{"formula": "BaB₂PbO₆", "sg": "R3̄", "xc": "HSE06", "lowest ω_opt(Γ) (< 0 if imaginary) [cm^-1]": 81.46}
{"formula": "ZnTe", "sg": "P4₂/mnm", "xc": "LDA", "lowest ω_opt(Γ) (< 0 if imaginary) [cm^-1]": 12.51}
{"formula": "Cu₃SnTe₄", "sg": "I4̄2m", "xc": "PET-OMAD-S (machine-learned potential)", "lowest ω_opt(Γ) (< 0 if imaginary) [cm^-1]": 49.08}
{"formula": "Cd₂Si₃GeO₁₀", "sg": "P1̄", "xc": "PBEsol", "lowest ω_opt(Γ) (< 0 if imaginary) [cm^-1]": 67.11, "⟨ε_∞⟩": 3.750, "zero-frequency electronic refractive index (directional average)": 1.937}
{"formula": "Sr₃CuAg₂As₃", "sg": "R32", "xc": "PBEsol", "lowest ω_opt(Γ) (< 0 if imaginary) [cm^-1]": 69.36}
{"formula": "Y2ZrO3", "sg": "I4/mmm", "xc": "HSE06", "lowest ω_opt(Γ) (< 0 if imaginary) [cm^-1]": 112.2}
{"formula": "Ag₂MnPbS₄", "sg": "I4̄2m", "xc": "PBEsol", "lowest ω_opt(Γ) (< 0 if imaginary) [cm^-1]": 32.39}
{"formula": "Au₆LiAg", "sg": "Cmmm", "case": "+1.5% axial strain along [010] at fixed cross-section", "xc": "MACE-MPA-0 (machine-learned potential)", "lowest ω_opt(Γ) (< 0 if imaginary) [cm^-1]": 44.94}
{"formula": "CaMgBiH", "sg": "P4/nmm", "xc": "HSE06", "lowest ω_opt(Γ) (< 0 if imaginary) [cm^-1]": 66.48}
{"formula": "BaPt₃Ni₂", "sg": "P6/mmm", "xc": "r2SCAN", "lowest ω_opt(Γ) (< 0 if imaginary) [cm^-1]": 85.98}
{"formula": "TiNiSi₄", "sg": "R3̄m", "xc": "PBEsol", "lowest ω_opt(Γ) (< 0 if imaginary) [cm^-1]": 157.1, "ρ_ph(300 K) in the ab plane [μΩ cm]": 38.71, "phonon-limited resistivity along the c axis at room temperature [μΩ cm]": 21.78, "electron-phonon mass enhancement parameter λ": 0.276, "mean free path l_e of conduction electrons at room temperature [nm]": 8.127}
{"formula": "Sr₂TiO₃F₂", "sg": "P4/nmm", "xc": "PBEsol", "lowest ω_opt(Γ) (< 0 if imaginary) [cm^-1]": 51.12, "⟨ε_∞⟩": 3.695, "zero-frequency electronic refractive index (directional average)": 1.922, "birefringence (n_e − n_o)": -0.169}